Simulation summary

Formula & Space group & Case & Method & Remark & Density of states within about 0.4 eV of the Fermi level [states/eV per atom] \\
\hline
Al3 Ge2 Mg3 Pt1 & P-62m & Ge-site Si, on 1 of 6 sublattice sites & DFT-PBEsol & doubtful & 0.235 \\